Task: estimate the DD-PBE0 on HSE06 geometries result for the Mg_{Hf}–W_{Hf} complex in monoclinic hafnium oxide (charge +1, spin 1/2, about C1 symmetry, nucleus: O with 1 Mg at 2.01 Å and 2 Hf at 2.01 to 2.05 Å, 2.75 Å from the atom with the most spin) (remark: this charge is never the stable one).
Answer: ¹⁷O A_iso -5.91 MHz, A_dip(¹⁷O) (A∥ = A_iso + 2A_dip) -5.20 MHz, nuclear quadrupole coupling constant of ¹⁷O 0.79 MHz and ∫(ρ↑ − ρ↓) dV over the atom's Voronoi cell 0.029 electrons